{"formula": "NiRhCuSb", "sg": "F-43m", "xc": "r²SCAN", "E_f [eV/atom]": -0.14}
{"formula": "K3ScBr6", "sg": "P21/c", "xc": "r²SCAN+rVV10", "E_f [eV/atom]": -1.99}
{"formula": "B8S16", "sg": "P21/c", "xc": "r²SCAN+rVV10", "E_f [eV/atom]": -0.44}
{"formula": "KMg(SO4)2", "sg": "P-1", "xc": "r²SCAN", "E_f [eV/atom]": -1.83}